Computed values

compound  space group  functional  remark  result
strained Al<sub>32</sub>Ga<sub>14</sub>B<sub>2</sub>N<sub>48</sub>:Sn with ε = +1%  -  VASP (PBEsol, Makov-Payne)  -  ε(+/−) depth -0.229 eV; U value of the defect 0.564 eV; vertical ionization energy of the defect 0.713 eV
NbN on nitride planes Al·Ga·Al·Al·Al·Al on GaN at +0% strain, In in channel plane 2  -  Ours   (LDA)  planes in order from the GaN  carrier density per unit area 6.38 10¹²/cm²; mean energy barrier height 1.42 eV; buckling of the flattest nitride plane 0.55 Å; electron gas depth 3.28 Å; subband spacing 0.844 eV
S<sub>4</sub>Sn<sub>3</sub>Sr  R3m  r²SCAN+rVV10  -  E<sub>form</sub> -0.97 eV/atom
I<sub>6</sub>SnTh  P2<sub>1</sub>/m  r²SCAN+rVV10  -  calculated density 6.07 g cm⁻³; energy relative to competing phases -5 meV atom⁻¹; E<sub>coh</sub> per atom 3.39 eV/atom
Mo<sub>2</sub>N<sub>3</sub>Sr  P-6m2  r²SCAN+rVV10  -  calculated density 7.74 g cm⁻³; energy relative to competing phases 233 meV atom⁻¹; E<sub>coh</sub> per atom 5.36 eV/atom; density of states at the Fermi energy 0.35 per eV per atom
AsKRh<sub>2</sub>Zn  I4/mmm  r²SCAN+rVV10  -  net magnetic moment μ 0.00 μB/atom
(110)-oriented α-PbO2-type F<sub>2</sub>Mg surface  -  r²SCAN  -  ionisation energy 9.03 eV
O<sub>7</sub>P<sub>2</sub>Ra<sub>2</sub>  Pnma  r²SCAN  -  E<sub>form</sub> -2.96 eV/atom
F<sub>6</sub>SnSr<sub>2</sub>  P4/nmm  PET-MAD corrected by r²SCAN+rVV10, by classical dynamics  -  log D<sub>tr</sub> (or upper bound) for F in the ideal lattice from DFT-corrected MLIP MD at T = 800 K -5.35 cm²/s; base-10 logarithm of the partial ionic conductivity of fluorine at 800 K with no defects introduced (value or upper bound) -0.06 log₁₀ of S/cm
LuRbSe<sub>2</sub>  R-3m  r²SCAN+rVV10  -  calculated E<sub>g</sub> 2.28 eV
FSeSr  Cmce  vdW-DF3-opt2  -  average volume per atom 21.6 Å3/atom
Al<sub>3</sub>IrLa<sub>3</sub>Ni<sub>2</sub>  P-62m  r²SCAN  -  calculated density 7.28 g cm⁻³; E<sub>coh</sub> per atom 4.95 eV/atom; density of states at the Fermi energy 0.567 per eV per atom